DFT results

orthorhombic Zn₂AgY₅ in Fmmm, Al_Zn, substituted fraction x = 1/8; GGA-PBEsol; substitution energy -0.16 eV
tetragonal Al₃Mn in I4/mmm, Ga_Al (site 1 of 2), substituted fraction x = 1/27; HSE (remark: doubtful: it includes the strain energy of another functional's geometry); substitution energy 0.10 eV
trigonal SnPtLa in P31m, Sb_Sn, substituted fraction x = 1/9; r²SCAN; substitution energy 0.18 eV
La2Zr2O7 in Fd-3m, Ti substituting for La, 1 in 8; mBEEF (remark: doubtful: it includes the strain energy of another functional's geometry); substitution energy 3.17 eV
permingeatite (Cu₃SbSe₄), Mo_Sb, substituted fraction x = 1/4; BEEF-vdW; substitution energy 0.03 eV
cubic Rh₇Mg₄As₆ in Im3̄m, Cu_Mg, substituted fraction x = 1/8; optB88-vdW (remark: doubtful: it includes the strain energy of another functional's geometry); substitution energy 1.88 eV
hexagonal Al₃FeY₃Si₂ in P6̄2m, Ga_Si, substituted fraction x = 1/6; LDA (remark: doubtful: it includes the strain energy of another functional's geometry); substitution energy 0.40 eV
rhombohedral KNbO3 in R3m, Pb substituting for Nb, 1 in 7; r2SCAN+rVV10; substitution energy 9.10 eV
double perovskite YBa₂SbO₆, Bi_Sb, substituted fraction x = 1/4; rMS-RPBEl (remark: doubtful: it includes the strain energy of another functional's geometry); substitution energy 2.90 eV
monoclinic InMg₇ in C2/m, Zn_In, substituted fraction x = 1/4; MS-B86bl (remark: doubtful: it includes the strain energy of another functional's geometry); substitution energy 0.51 eV
orthorhombic Ag₃PS₄ (silver tetrathiophosphate) in Pmn2₁, Rh_P, substituted fraction x = 1/4; GGA-PBEsol; substitution energy 1.56 eV
monoclinic ordered WS₁.₇₅Te₀.₂₅ in Pm, Se_S (site 7 of 7), substituted fraction x = 1/28; HSE06+D3(BJ) (remark: doubtful: it includes the strain energy of another functional's geometry); substitution energy 0.55 eV
tetragonal Y₂MgTe₄ in I4₁/amd, Se_Te, substituted fraction x = 1/16; GGA-PBEsol; substitution energy -0.73 eV
EuFe2Si2 in I4/mmm, Ru substituting for Fe, 1 in 10; GGA-PBEsol (remark: doubtful); substitution energy -0.37 eV
trigonal BiIrY in P31m, Sc_Y, substituted fraction x = 1/9; PET-OMAD-S (machine-learned potential); substitution energy 0.41 eV
tetragonal Ga₂Zr₂Hf in P4/mbm, Al_Ga, substituted fraction x = 1/12; GGA-PBEsol; substitution energy 0.52 eV
In₂Ni₃Se₂ shandite, Al_Ni, substituted fraction x = 1/12; r2SCAN+rVV10; substitution energy 0.17 eV
Ti2VO5 in C2/c, Pb substituting for Ti, 1 in 8; GAM (remark: doubtful: it includes the strain energy of another functional's geometry); substitution energy 4.74 eV
orthorhombic Ga₃InRh₄Ca₂ in C222, Ba_Ca, substituted fraction x = 1/6; PET-OMAD-S (machine-learned potential); substitution energy 0.60 eV
orthorhombic Ni₂La₅Sb in Fmmm, Si_Sb, substituted fraction x = 1/4; SOGGA (remark: doubtful: it includes the strain energy of another functional's geometry); substitution energy 0.83 eV
rhombohedral GaAg₂PdY₄ in R3̄m, Cd_Ga, substituted fraction x = 1/4; r²SCAN; substitution energy 0.62 eV
Mo3Ir in Pm-3n, Pt substituting for Ir, 1 in 8; TM (remark: doubtful: it includes the strain energy of another functional's geometry); substitution energy -0.02 eV
trigonal NbS (niobium monosulfide) in P3m1, Pb_Nb, substituted fraction x = 1/18; AM05 (remark: doubtful: it includes the strain energy of another functional's geometry); substitution energy 3.99 eV
Ca2PtZn3Ga4 in P-4m2, Sr substituting for Ca, 1 in 8; HSE; substitution energy -0.02 eV